{"formula": "Zr3Pt2AuAl3 intermetallic", "sg": "No. 189", "xc": "DFT-PBEsol", "elastic tensor component C33 [GPa]": 205.8, "elastic tensor component C44 [GPa]": 86.48, "Poisson's ratio from the Hill-averaged bulk and shear moduli": 0.325, "longitudinal wave velocity of the polycrystalline aggregate [km/s]": 4.967, "transverse elastic wave velocity in the polycrystal [km/s]": 2.532, "Debye temperature (elastic) [K]": 323.9}
{"formula": "CsRbTe3 (cesium rubidium telluride)", "sg": "No. 9", "case": "neutral interstitial rubidium, calculated in a cell of 30 atoms", "xc": "DFT-PBEsol", "maximum displacement of a host atom from its unrelaxed position [Å]": 1.600}
{"formula": "dititanium carbide", "sg": "No. 141", "case": "oxygen-for-carbon substitution, 1 of 8 replaced", "xc": "DFT (LDA)", "density of states within about 0.4 eV of the Fermi energy [states/eV per atom]": 0.636}
{"formula": "ScRuGa3 intermetallic", "sg": "No. 221", "case": "zinc-for-gallium substitution (14-fold site), 1 of 18 replaced", "xc": "DFT (LDA)", "density of states within about 0.4 eV of the Fermi energy [states/eV per atom]": 0.387}
{"formula": "Cd4Hg3Se3Te4", "sg": "No. 8", "case": "neutral vacant tellurium site (site 3 of 4), 42-atom supercell, referenced to the pure elements", "xc": "DFT-HSE06", "remark": "doubtful: it includes the strain energy of another functional's geometry", "ΔEf [eV]": 1.56}
{"formula": "HfS2SnTe2", "sg": "No. 156", "xc": "r2SCAN+D3(BJ)", "length of lattice vector a [Å]": 3.827, "unit-cell edge length c [Å]": 25.52}
{"formula": "Br6Cs2Ge (110) surface", "sg": "No. 225", "case": "15.1 Å slab", "xc": "DFT-PBEsol", "theoretical band gap [eV]": 0.91}
{"formula": "HfGeO4", "sg": "C2/c", "case": "Ag substituting for Hf, 1 in 4", "xc": "DFT-HSE06", "energy of substitution [eV]": 15.52}
{"formula": "MgRh2Zn2 intermetallic", "case": "film, in (100) orientation,, thickness: approx. 14 Å, indexing: ordered cell", "xc": "vdW-DF-cx", "density of states within about 0.2 eV of the Fermi energy [states/eV per atom]": 0.449}
{"formula": "ZrSe5", "sg": "Cmcm", "xc": "r2SCAN+D3(BJ)", "length of lattice vector a [Å]": 3.705, "lattice parameter b [Å]": 13.78, "unit-cell edge length c [Å]": 12.34, "ρ_calc [g/cc]": 5.125, "average nearest-neighbor distance [Å]": 2.542, "average bond length from Zr to its 8 closest atoms [Å]": 2.740}
{"formula": "Y4In5Se3 (yttrium indium selenide)", "sg": "No. 12", "xc": "mBEEF", "remark": "doubtful: it includes the strain energy of another functional's geometry", "formation enthalpy [eV/atom]": -0.98}
{"formula": "Nb6PdGa intermetallic", "sg": "No. 200", "case": "indium-for-gallium substitution, 1 of 4 replaced", "xc": "AM05", "density of states within about 0.4 eV of the Fermi energy [states/eV per atom]": 1.187}
{"formula": "TiMnGe (titanium manganese germanide)", "sg": "No. 46", "case": "scandium-for-titanium substitution (11-fold site), 1 of 12 replaced", "xc": "DFT-PBEsol", "density of states within about 0.4 eV of the Fermi energy [states/eV per atom]": 0.753, "DOS spin polarization near EF [%]": -31.82, "net spin magnetization integrated over the cell [μB]": 15.46, "largest local magnetic moment (spin contribution) [μB]": 2.048}
{"formula": "Br2INa (11-20) surface", "sg": "No. 194", "case": "4.6 Å slab", "xc": "DFT-HSE06", "theoretical direct band gap [eV]": 3.098}
{"formula": "Mg14CuAl intermetallic", "sg": "No. 187", "case": "neutral vacant magnesium site (next to 12 Mg), calculated in a cell of 48 atoms", "xc": "DFT-r2SCAN", "density of states within about 0.4 eV of the Fermi energy [states/eV per atom]": 0.332}
{"formula": "BiGaGe3Te6", "sg": "No. 8", "case": "neutral vacant germanium site (site 1 of 3), calculated in a cell of 33 atoms", "xc": "rVV10", "density of states within about 0.4 eV of the Fermi energy [states/eV per atom]": 0.447}
{"formula": "Sc3CuO (scandium copper oxide)", "sg": "No. 63", "case": "(110) surface, 9.4 Å slab", "xc": "HISS", "work function φ [eV]": 3.24}
{"formula": "La5PtZn4", "sg": "P4/mmm", "case": "(101) surface, 14.5 Å film", "xc": "DFT-r2SCAN", "remark": "doubtful: the cell, or its vacuum, may be too small for this result", "γ_surf [J m-2]": 0.93}
{"formula": "LaSc2Ga2", "sg": "I4/mmm", "case": "Ta substituting for Sc, 1 in 10", "xc": "DFT-PBEsol", "energy of substitution [eV]": 0.99}
{"formula": "RbScTe2 (rubidium scandium telluride)", "sg": "No. 194", "case": "(11-20) surface, 4.3 Å slab", "xc": "HISS+SOC", "theoretical direct band gap [eV]": 2.920}
{"formula": "Hf3VC4 (hafnium vanadium carbide)", "sg": "No. 221", "case": "yttrium-for-hafnium substitution, 1 of 12 replaced", "xc": "DFT-PBEsol", "density of states within about 0.4 eV of the Fermi energy [states/eV per atom]": 0.334}
{"formula": "CaAuInGa", "sg": "Cmc21", "xc": "PET-OMat-S (machine-learned potential)", "bulk elastic modulus [GPa]": 56}
{"formula": "aluminum nitride", "sg": "No. 160", "case": "carbon-for-nitrogen substitution (site 2 of 5), 1 of 35 replaced", "xc": "DFT-r2SCAN", "energy of substitution [eV]": 5.00}
{"formula": "Ta5Se4 (tantalum selenide)", "sg": "No. 87", "xc": "DFT-PBEsol", "formation enthalpy [eV/atom]": -0.55}